Simulation summary

Q: What does GGA-PBEsol give for the band of the Si-O stretch of OH bonded to Hf and Si (mixed with the motion of the slab's own bonds; one mode per cell) at the reacting site after the step O-H* + Hf(OMe)4 → O-Hf(OMe)3* + MeOH on α-cristobalite SiO2(101) with 4.9 single silanols per nm² (1.6 nm² cell) (remark: the product may have lower forms)?
A: The mean length of the stretching bonds is 1.672 Å.

Task: estimate the GGA-PBEsol result for the band of the symmetric Mo-O stretch of O bonded to Mo (one mode per cell) at the reacting site after the step O-H* + MoO2Cl2 → O-MoO2Cl* + HCl on Si(100)-(2×1), with one OH and one H on each dimer, and every OH on the same side of the row (1.2 nm² cell) (remark: the product may have lower forms).
Answer: mean length of the stretching bonds 1.691 Å